Calculated properties

Crystal & Symmetry & Case & Theory & Remark & E_f [eV per atom] & experimental value \\
\hline
SnSi3CGe3 & No. 8 & - & vdW-DF & doubtful: it includes the strain energy of another functional's geometry & 0.25 & - \\
Ta3Ge5Si & No. 5 & - & GGA-PBEsol & doubtful: it includes the strain energy of another functional's geometry & -0.30 & - \\
Hg3ZnS4 & Amm2 & - & SevenNet-l3i5 (machine-learned potential) & - & -0.29 & - \\
2H-aluminum nitride & - & - & GGA-PBEsol & - & -1.52 & formation enthalpy = -318.4 kJ/mol (wurtzite, 300 K) \\
hafnium tungsten oxide (HfWO5) & No. 6 & - & GGA-PBEsol & - & -2.68 & - \\
neodymium lanthanum telluride (NdLaTe6) & No. 38 & - & PBE+D3(BJ) & - & -1.07 & - \\
InGaSe2 & R3m & - & DFT-LDA & - & -0.51 & - \\
SnGe2N4 & P21/m & - & DFT-LDA & - & -0.28 & - \\
neodymium lanthanum bromide (NdLaBr4) & No. 12 & - & PBE+D3(BJ) & - & -2.08 & - \\
AlGa3P2As2 & No. 8 & - & MACE-MPA-0 (machine-learned potential) & - & -0.43 & - \\
zirconium titanium tin sulfide (ZrTi2SnS8) & No. 6 & 2D slab, 1 layer & DFT-LDA & doubtful: it includes the strain energy of another functional's geometry & -1.27 & - \\
lead tin iodide (PbSnI6) & No. 146 & 2D slab, 1 layer & r2SCAN+D3(BJ) & - & -0.70 & - \\
zinc-blende silicon carbide & - & - & PET-OMAD-S+D3(BJ) (machine-learned potential) & - & -0.31 & formation enthalpy = -62.7 kJ/mol (3C, 298 K) \\
SnGeSSe & No. 160 & - & DFT-LDA & doubtful: it includes the strain energy of another functional's geometry & -0.34 & - \\
Ga3SbAs2 & No. 156 & - & SCAN & doubtful: it includes the strain energy of another functional's geometry & -0.27 & - \\
Ba3NBi & No. 194 & - & PET-OMAD-S (machine-learned potential) & - & -0.85 & - \\
Mg2Ge2C2SeS & No. 42 & - & r²SCAN & - & -0.10 & - \\
Mo2W2STe7 & No. 6 & - & optB88-vdW & doubtful: it includes the strain energy of another functional's geometry & -0.15 & - \\
indium lead telluride (InPbTe2) & No. 123 & - & PET-OMat-S (machine-learned potential) & - & -0.34 & - \\
Si3GeO8 & No. 3 & - & r²SCAN & - & -2.59 & - \\
ZnMg2Ba3B3O9F3 & No. 146 & - & SevenNet-l3i5 (machine-learned potential) & - & -2.85 & - \\
InGaSeTe & R3m & - & PBE+D3 & doubtful: it includes the strain energy of another functional's geometry & -0.46 & - \\
ZrSiO4 (zirconium silicate) & No. 141 & - & r²SCAN & doubtful: it includes the strain energy of another functional's geometry & -3.46 & formation enthalpy = -2033.4 kJ/mol (zircon, 298 K) \\
β-molybdenum ditelluride & - & 2D slab, 1 layer & PET-MAD-S 1.6 (machine-learned potential) & doubtful: it includes the strain energy of another functional's geometry & -0.27 & - \\